Computed values

| formula | symmetry | case | theory | theoretical VBM–CBM gap [eV] |
|---|---|---|---|---|
| tetragonal Zr4Nb3 | I4/mmm | at the lattice parameters of Ta4Nb3 | PBEsol | 0.0 |